Simulation summary

formula & symmetry & case & theory & remark & result \\
\hline
orthorhombic Ga$_2$Na$_2$SeTe$_3$ & No. 42 & (010) in-plane biaxial strain of +2.4%, no out-of-plane cell relaxation & DFT (LDA) & - & calculated smallest valence-to-conduction band gap at the same k-point 0.503 eV \\
C7H5Br2NO2 & P-1 & -1% uniaxial strain along [001] & DD-r2SCANH & - & calculated E$_g$ 5.0 eV \\
triclinic HfS$_2$SeTe$_3$Zr$_2$ & No. 1 & ordered Cm structure with 31% unlike-atom pairs & HISS & doubtful & calculated E$_g$ 0.5 eV \\
KIrS2 & P63/mmc & - & DFT-PBEsol & - & enthalpy of formation -0.8 eV per atom \\
monoclinic Cd$_5$S$_2$Te$_4$Zn & No. 8 & - & DFT-PBEsol & - & cell volume per atom 30 Å^3/atom \\
Pb5Sn2Se2Te5 & R3m & - & SevenNet-l3i5 (machine-learned potential) & - & Voigt–Reuss–Hill shear modulus 21.08 GPa; E$_{VRH}$ 53.80 GPa; single-crystal elastic constant C11 67.11 GPa; single-crystal elastic constant C12 21.98 GPa; single-crystal elastic constant C13 31.49 GPa; single-crystal elastic constant C33 55.86 GPa \\
tetragonal Cd$_3$HgS$_3$Se & No. 123 & - & DFT-r2SCAN & - & calculated E$_g$ 0.0 eV \\
tetragonal CuNiO$_3$SeSr$_2$ & No. 129 & - & MACE-MPA-0 (machine-learned potential) & - & Voigt–Reuss–Hill shear modulus 31.51 GPa; E$_{VRH}$ 81.04 GPa; single-crystal elastic constant C11 116.1 GPa; single-crystal elastic constant C12 62.57 GPa; single-crystal elastic constant C13 28.69 GPa; single-crystal elastic constant C33 104.2 GPa \\
orthorhombic PbPt$_6$Ta & No. 38 & - & DFT-r2SCAN & - & maximum first-shell bond length around platinum 3.107 Å \\
MnNiS2O8 & P-3m1 & - & rev-vdW-DF2+U+SOC & - & maximum atom-resolved spin moment 4.686 μ_B; magnitude of the largest atomic orbital magnetic moment 0.192 μ_B \\
monoclinic C$_4$OS$_5$ & No. 7 & external pressure of 4 GPa & r2SCAN+D4 & - & electron effective mass 1.49 m_0 \\
hexagonal GST-147 & - & +4.5% shear, axes [0001] and [1$\bar{1}$00] & r2SCAN+rVV10 & - & strain-induced change in total energy 5.281 meV per atom; σ$_{shear}$ 1.215 GPa \\